Simulation summary

r2SCAN gives Li4NdHo3Se8 in R-3m a formation energy relative to the convex hull of 5 meV per atom and a density of 5.76 g/cm^3. r2SCAN+rVV10 gives RbLiSrI4 in P2_1/m a mean Rb Bader volume of 30.9 Å3, a mean Li Bader volume of 3.8 Å3, a mean Sr Bader volume of 21.3 Å3 and a mean I Bader volume of 55.5 Å3. r2SCAN gives FePt in Pmma a volume-normalized absorption cross section of a small nanosphere in water (400–700 nm) of 12 μm²/μm³ and a volume-normalized absorption cross section of a small nanosphere in water (700–1350 nm) of 5.4 μm²/μm³. r2SCAN+rVV10 predicts that Sr2ScAlSe5 in Cmc2_1 has a bulk-to-shear modulus ratio of 1.76, a longitudinal sound velocity vL of 4.23 km/s, a transverse acoustic velocity of 2.41 km/s, a Debye velocity of 2.68 km/s, a θ_Debye of 270 K and a minimum lattice thermal conductivity κ_min of 0.58 W m-1 K-1. r2SCAN gives YMg4Pt5 in P4/mmm (remark: metallic, and in good metals electrons carry most of the heat) a bulk-to-shear modulus ratio of 4.53, a longitudinal sound velocity vL of 3.78 km/s, a transverse acoustic velocity of 1.56 km/s, a Debye velocity of 1.77 km/s, a θ_Debye of 206 K and a minimum lattice thermal conductivity κ_min of 0.59 W m-1 K-1. r2SCAN gives Hf4Fe2In5 in P2/m a saturation magnetic polarisation Js of 0.094 T and a spin polarization at the Fermi level of 18 %. r2SCAN+rVV10 predicts that Na6AgBr8 in Fm-3m has an average QTAIM charge of Na of 0.87 e, an average QTAIM charge of Ag of 0.66 e and an average QTAIM charge of Br of -0.74 e. r2SCAN+rVV10 shifted to the HSE06 gap predicts that Cs2AgIrCl6 in Fm-3m has a long-wavelength refractive index of 2.02, a high-frequency dielectric constant of 4.09, a n(589 nm) of 2.10, a photon energy hν at the 1 per micron onset of direct absorption of 3.86 eV, a computed absorption onset energy minus bandgap of 1.68 eV and a photon energy hν at the 10 per micron onset of direct absorption of 4.11 eV. r2SCAN predicts that FePd6Pt2 in P4_2/mnm has a Fe 3d projected DOS at the Fermi level (states/eV per Fe atom) of 0.26, a Pd 4d projected DOS at the Fermi level (states/eV per Pd atom) of 0.69 and a Pt 5d projected DOS at the Fermi level (states/eV per Pt atom) of 0.71. r2SCAN gives Au4Ga2Sn5 in C2/m an energy width ΔE of the hyperbolic window of 0.00 eV and an average interband ε₂ between 800 and 2500 nm of 73. r2SCAN gives MgRhAl5 in P4/mmm an unscreened Drude plasma energy of 5.28 eV, a lowest plasmon energy ħω_pl of 16.13 eV, a negative of the ratio of the real to the imaginary part of the permittivity at 633 nm of 0.37, a solar energy absorption of an opaque layer of 32 %, a light transmittance τv of a 10 nm layer of 14 % and an energy width ΔE of the hyperbolic window of 0.00 eV. r2SCAN predicts that IrNb3S6 in P6_322 has an average QTAIM charge of Ir of 0.50 e, an average QTAIM charge of Nb of 1.54 e and an average QTAIM charge of S of -0.86 e. r2SCAN predicts that Ta2Ru5AlB2 in P4/mbm has an atomic volume of 12.7 Å³ per atom. r2SCAN predicts that CaZn2Al5 in Immm has an ε1 at 633 nm of 3.2 and an optical dielectric constant (imaginary part, 633 nm) of 44. r2SCAN predicts that Y2Rh12P7 in P-3 has an elastic tensor component C11 of 336 GPa, an elastic tensor component C12 of 181 GPa, an elastic tensor component C13 of 159 GPa, an elastic tensor component C33 of 265 GPa, an elastic tensor component C44 of 94.2 GPa and an elastic tensor component C14 of -6.0 GPa. r2SCAN predicts that ZrPd2Al5 in I4/mmm has a bulk resistivity times mean free path along the axis where the product is largest of 46.2 ×10⁻¹⁶ Ω m². r2SCAN shifted to the HSE06 gap predicts that Cm2(CN2)3 in C2/m has a n (E ∥ b, λ = 589 nm) of 1.92, a refractive index at 589 nm in a direction 3° from the a axis of 1.95 and a refractive index n for 589 nm light polarised almost normal to the a–b plane of 2.74. r2SCAN predicts that Y4Co3Ge8 in Pmm2 has an Im ε_inter at ħω = 3 eV of 15 and an Im ε_inter at ħω = 5 eV of 11. r2SCAN predicts that LiHo3Ge2O8F2 in C2/c has an elastic tensor component C11 of 191 GPa, an elastic tensor component C12 of 72.3 GPa, an elastic tensor component C13 of 65.0 GPa, an elastic tensor component C22 of 208 GPa, an elastic tensor component C23 of 66.6 GPa and an elastic tensor component C33 of 188 GPa. r2SCAN predicts that Mg6AgSn5 in Cmmm has an electric field gradient Vzz at Ag of -1.85 ×10²¹ V/m² and an EFG asymmetry parameter η at the Ag site of 0.13. r2SCAN predicts that Sc6AuSb2 in P-62m has a shortest Sc–Au distance of 2.76 Å and a shortest Sc–Sb distance of 2.97 Å. r2SCAN predicts that TiNbB2 in Amm2 has a closest B–B contact distance of 1.84 Å, a shortest Ti–B distance of 2.38 Å and a shortest Nb–B distance of 2.39 Å. r2SCAN+rVV10 gives NdIBr2 in C2/m an atomic volume of 40.5 Å³ per atom. r2SCAN+U predicts that CaU(PO4)2 in Pnma has a shear modulus of elasticity of 51.4 GPa, a Young's modulus (Y) of 136 GPa, a transverse contraction ratio of 0.32, a density of 5.19 g/cm^3, a B of 125 GPa and a universal anisotropy factor AU of 3.5. r2SCAN predicts that the 193Ir Mössbauer spectrum of Ta4Ni4Ir5 in I4/m has a site-averaged isomer shift δIS (rel. to Ir metal) of 1.01 mm/s. r2SCAN gives Mg2Ir3In in Cmmm a plasma frequency of 6.74 eV, an rms electron group velocity at EF of 9.16 ×10⁵ m/s, a ρλ of 10.1 ×10⁻¹⁶ Ω m², a lowest plasma frequency ωp of 6.62 eV, a Drude plasma energy (maximum over directions) of 6.93 eV and a resistivity × MFP along the best axis of 9.29 ×10⁻¹⁶ Ω m². r2SCAN predicts that CaScTaIr2 in I-4m2 has a plasma frequency of 2.89 eV, an rms electron group velocity at EF of 3.05 ×10⁵ m/s, a ρλ of 21.0 ×10⁻¹⁶ Ω m², a lowest plasma frequency ωp of 2.67 eV, a Drude plasma energy (maximum over directions) of 3.29 eV and a resistivity × MFP along the best axis of 16.1 ×10⁻¹⁶ Ω m². r2SCAN+U shifted to the HSE06 gap gives K3CeU2O9 in P3m1 a long-wavelength refractive index of 2.03, a high-frequency dielectric constant of 4.11, a n(589 nm) of 2.09, a birefringence in the long-wavelength limit of 0.001, a refractive-index anisotropy at 589 nm of 0.001 and an Abbe number (νd) of 21. HSE06 predicts that C5H6O3 in P212121 has a computed energy gap of 6.26 eV. r2SCAN gives NiCuSi in P2_1/m a L* (CIELAB colour) of 80, an a* of 1, a b* (CIELAB color) of 7 and a metric chroma C*ab of 7. r2SCAN gives LaSc2Ga3 in P4/mmm an energy width ΔE of the hyperbolic window of 0.09 eV and an average interband ε₂ between 800 and 2500 nm of 42. r2SCAN+U shifted to the HSE06 gap gives K2AgFeF6 in Fm-3m a photon energy hν at the 10 per micron onset of direct absorption of 4.50 eV, an absorption coefficient at 589 nm from direct transitions of 0.00 per μm and a photovoltaic efficiency limit of a 0.5 μm film from direct optical transitions of 0.3 %.